Q: What does PBEsol give for ScGa3O6 (space group Cm, #8) (-3.6% biaxial strain in the (001) plane)?
A: The electron band mass is 0.32 mₑ.

Task: estimate the PBE result for AlBi2ScO6 (space group R-3, #148) (remark: doubtful).
Answer: electron band mass 0.53 mₑ

Q: What does HSE06@PBE give for sodium zinc orthosilicate (space group C2221, #20)?
A: The calculated bandgap is 5.08 eV.

Task: estimate the PBEsol result for TiNbS4 (space group I41/a) (remark: doubtful).
Answer: net spin moment 0.15 μB per atom